According to r2SCAN meta-GGA, an O atom (bonded to 2 In and 2 Zn; 2.74 Å from the defect) at an O vacancy holding two H (charge 0; as two H on metals; the missing O was bonded to 3 In and 1 Ga; nearest metals Ga at 1.7 Å, In at 2.1 Å, In at 2.3 Å, In at 2.6 Å and Zn at 3.4 Å) in glassy InGaZnO$_4$ (remark: not checked against measurements; a learned potential made the glass; with the core hole its sign may differ) has an initial-state chemical shift of the O 1s binding energy from its mean in the defect-free film of -0.41 eV and an initial-state oxygen 1s core-electron binding energy minus that of the same atom without the defect of 0.15 eV. At the r2SCAN meta-GGA level, an O atom (bonded to 1 In and 3 Zn; to 1 In and 4 Zn without the defect; 3.08 Å from the defect) at an O vacancy holding one H (charge -1; as H on metal; the missing O was bonded to 2 In and 1 Ga; nearest metals In at 1.9 Å, Ga at 2.1 Å, In at 2.3 Å, Zn at 2.7 Å and Zn at 3.2 Å) in amorphous In-Ga-Zn oxide (In:Ga:Zn = 2:1:1) (remark: not checked against measurements; a learned potential made the glass; it may ionize in a larger cell; metals trap two of the electrons, and in HSE06 such forms are almost never as stable as charge +1; without the cell's charged background, about 0.2 eV higher per unit of positive charge; with the core hole its sign may differ) shows an initial-state chemical shift of the O 1s binding energy from its mean in the defect-free film of -0.32 eV and an initial-state oxygen 1s core-electron binding energy minus that of the same atom without the defect of -0.20 eV.